Calculations on ScSbSe3 (space group No. 11) with PET-OMAD-S+D3(BJ) (machine-learned potential) yield a shear modulus (Hill average) of 11.94 GPa, a Young's modulus (Hill average) of 32.27 GPa and a Poisson's ratio (Hill average) of 0.352.
With MACE-MPA-0 (machine-learned potential), we obtain for a neutral H vacancy in CeC3O6H3 (space group No. 160) (26-atom cell, μ_i = μ_i(pure element)) a defect formation energy of 2.0 eV.
Calculations on a slab cut parallel to the (101) plane of Pt3Ga (thickness ~9 Å, Pd replacing the outermost Pt atoms) with EV93 yield a density of states within about 0.2 eV of the Fermi level of 0.684 states/eV per atom.
Calculations on Ac4Cu2Ag2O4SeS3 (space group No. 42) with MACE-MPA-0 (machine-learned potential) yield an energy of formation of -2.1 eV per atom.
With HSE06, we obtain for the BaPbCl4 (101) surface (space group No. 123) (film thickness 12.2 Å) a surface energy of 0.2 J/m².
Calculations on MnCoGe (space group P-62m) with PBEsol yield a volume of 12 Å³ per atom.
With PBEsol, we obtain for the CrB-type nickel monoboride (001) surface (film thickness 10.4 Å) a density of states within about 0.2 eV of the Fermi level of 0.286 states/eV per atom.
With r2SCAN+D3(BJ), we obtain for neutral antisite vanadium on the W sublattice (next to 4 S and 2 Se) in W3VS7Se (space group No. 6) (24-atom cell, μ_i = μ_i(pure element)) a defect formation energy of -0.1 eV.
With PBEsol, we obtain for a slab cut parallel to the (0001) plane of gadolinium oxide (film thickness ~12 Å) a lattice constant a of 3.705 Å, a mean distance to the nearest neighbour of 2.300 Å and a height between the outermost atoms of 10.01 Å.
Calculations on a neutral La-on-Sc antisite (next to 12 Al and 4 Sc) in LaSc3Al8 (space group Cm) (36-atom cell, from the pure elements) with PBEsol yield a defect formation energy of 0.4 eV.
Calculations on substitutional As on the C site (site 2 of 2) in silver dicyanamide (space group No. 62) (on 1 of 16 sublattice sites) with r2SCAN yield a substitution energy of 2.2 eV.
Calculations on a neutral W vacancy (site 1 of 3) in W3Si5C8 (space group No. 6) (64-site supercell) with r2SCAN yield a mean outward shift of the defect site's first shell of neighbours of 0.160 Å and a largest shift of a host atom of 0.299 Å.